Simulation summary

Q: What does HSE06 give for tetragonal NaAlGe2P4 (space group I-4)?
A: The calculated band gap Eg is 1.57 eV.

Task: estimate the HSE06 with spin-orbit coupling result for Tl2O3 (space group R-3).
Answer: calculated band gap Eg 0.15 eV
In the lab, Tl2O3 (Ia-3) shows a band gap of 1.4 eV.

Q: What does r2SCAN give for triclinic Ca2OSe (space group P-1)?
A: The calculated band gap Eg is 2.41 eV.

Q: What does r2SCAN+rVV10 give for monoclinic BiGaO3 (space group Pc)?
A: The calculated band gap Eg is 2.70 eV.

Q: What does r2SCAN give for Ga2WN4 (space group Cc)?
A: The calculated band gap Eg is 1.41 eV.

Task: estimate the HSE06 result for cubic Mg3Rh2H12 (space group Pn-3).
Answer: calculated band gap Eg 3.59 eV

Task: estimate the HSE06 result for Sc2Be3SiC4 (space group P-3m1).
Answer: calculated band gap Eg 0.42 eV

Task: estimate the r2SCAN result for Sc2O3 (space group Pnma) (no spin).
Answer: calculated band gap Eg 3.46 eV
In experiments on Sc2O3 (Ia-3), the band gap is 6.0 eV (approximate).